Calculated properties

HfZr<sub>2</sub>S<sub>4</sub>Se<sub>2</sub> in P3m1, #156, lutetium on the hafnium site (LuHf), 1 out of 4 by MS0 (remark: doubtful: it includes the strain energy of another functional's geometry) => substitution energy 0.3 eV
MgPb<sub>2</sub>Se<sub>3</sub> in P-3m1, #164, sulfur on the selenium site (SSe) (site 3 of 4), 1 out of 18 by r2SCAN+rVV10 => substitution energy -0.2 eV
MnPd5As in P4/mmm, Ge substituting for As, 1 in 4 by r2SCAN+rVV10 => substitution energy 0.0 eV
Cu2PdGeSe4 in I-42m, As substituting for Se, 1 in 16 by DFT-PBEsol => substitution energy 0.5 eV